DFT results

We ran r2SCAN+U on sodium cuprate(III) (Pnma) and found that its compression modulus is 71 GPa.
We ran DFT (r2SCAN) on IrRuHfSc (F-43m) and found that its compression modulus is 195 GPa.
We ran r2SCAN+U on Li16Hf8WMo7O48 (R3) and found that its compression modulus is 119 GPa.
We ran r2SCAN+rVV10 on Cu2LiSi3P3S3 (P31) and found that its compression modulus is 85 GPa.
We ran DFT (r2SCAN) on Tl2BiInS4 (R-3m) and found that its compression modulus is 49 GPa.
We ran r2SCAN+rVV10 on Al3InAs4 (Pmn21) and found that its compression modulus is 73 GPa.
When BiBaK (F-43m) is calculated with DFT (r2SCAN), the compression modulus is 19 GPa.
When CuV2O6 (P-1) is calculated with r2SCAN+U, the compression modulus is 39 GPa.
When Hf5Mg3N8 (R-3m) is calculated with DFT (r2SCAN), the compression modulus is 224 GPa.
When Pd2SeS3 (P21) is calculated with DFT (r2SCAN), the compression modulus is 38 GPa.
We ran r2SCAN+rVV10 on PbSn2GeTe4 (Pm) and found that its compression modulus is 26 GPa.
When CuOs8Re5 (P-6m2) is calculated with DFT (r2SCAN), the compression modulus is 378 GPa.